DFT results

AlHg2CuTe4 in I-4
functional: HSE06
net spin moment: 0.00 μ_B/atom

Ga8Te7Se5 in Pm
functional: r²SCAN+rVV10
net spin moment: 0.00 μ_B/atom

Os3O8 in Cmmm
functional: r²SCAN+rVV10
remark: the magnetic order is undecided
net spin moment: 0.00 μ_B/atom

AlInTe2 in P63mc
functional: HSEsol
net spin moment: 0.00 μ_B/atom

ScCuTe2 in I-42d
functional: HSE06+D3
net spin moment: 0.00 μ_B/atom

In8Ag6Cu3Eu2 in R-3m
functional: r2SCAN
remark: the magnetic order is undecided
net spin moment: 0.00 μ_B/atom

Mn5Zn3O8 in P1
functional: r²SCAN+U
net spin moment: 0.31 μ_B/atom

IrSbS3 in Pnma
functional: HSE06+D3
net spin moment: 0.00 μ_B/atom

Pt3Se4 in R-3m
functional: optB86b-vdW
net spin moment: 0.00 μ_B/atom

RuScGe in P-62m
functional: r2SCAN
net spin moment: 0.00 μ_B/atom

CaB2 in P6/mmm
functional: r2SCAN
net spin moment: 0.00 μ_B/atom

HgCa2Ge in Fm-3m
functional: r2SCAN
net spin moment: 0.00 μ_B/atom

alpha-tin(II) oxide in P4/nmm
functional: PBE0
net spin moment: 0.00 μ_B/atom

NiBa2TeO6 in C2/m
functional: r²SCAN+U
net spin moment: 0.00 μ_B/atom

CuLiGe2Te3 in Cm
functional: HSE06
net spin moment: 0.00 μ_B/atom

aragonite (calcium carbonate)
functional: r2SCAN
net spin moment: 0.00 μ_B/atom